First-principles data

[MACE-MPA-0 (machine-learned potential)] W2CrO9 (space group Cmmm, #65): lowest zone-center optical phonon frequency (negative if imaginary) = -464.4 1/cm
[PBE] CaF2-type PtGa2: lowest zone-center optical phonon frequency (negative if imaginary) = 155.4 1/cm
[PET-OMat-S+D3(BJ) (machine-learned potential)] WMoS2Se2 (space group P-6m2), +1% uniaxial strain along [1-100]: lowest zone-center optical phonon frequency (negative if imaginary) = 23.93 1/cm
[PBE] SnSi2O6 (space group C222, #21): lowest zone-center optical phonon frequency (negative if imaginary) = -79.02 1/cm
[PBEsol] Ca3SiSe (space group Imma), -3% biaxial strain in the (001) plane, other dimensions held: lowest zone-center optical phonon frequency (negative if imaginary) = -68.89 1/cm
[optB88-vdW] ordered TiSi0.5Ge0.5 (space group P-6m2, #187), (0001) plane strained biaxially by -1.6%: lowest zone-center optical phonon frequency (negative if imaginary) = 174.8 1/cm
[PET-OMAD-S (machine-learned potential)] Sc2InN3 (space group Immm), +6.75% shear strain between [100] and [010]: lowest zone-center optical phonon frequency (negative if imaginary) = 140.9 1/cm
[vdW-DF-cx] wurtzite InN, uniaxially strained by -1.5% along [0001]: lowest zone-center optical phonon frequency (negative if imaginary) = 78.98 1/cm
[PET-OMat-S (machine-learned potential)] Li3LaBi2 (space group P-3m1, #164), (0001) in-plane biaxial strain of +2%, no out-of-plane cell relaxation: lowest zone-center optical phonon frequency (negative if imaginary) = 57.34 1/cm
[PET-OMat-S (machine-learned potential)] HfWSi (space group P3m1, #156): lowest zone-center optical phonon frequency (negative if imaginary) = 109.5 1/cm
[SevenNet-l3i5 (machine-learned potential)] Sr2HfPbO6 (space group I4/m, #87): lowest zone-center optical phonon frequency (negative if imaginary) = -104.0 1/cm
[SevenNet-0 (machine-learned potential)] ThAu2Ge2 (space group P4/nmm, #129) (remark: doubtful: it relaxed to a cell whose proportions differ from the given one's by over 8%): lowest zone-center optical phonon frequency (negative if imaginary) = 10.06 1/cm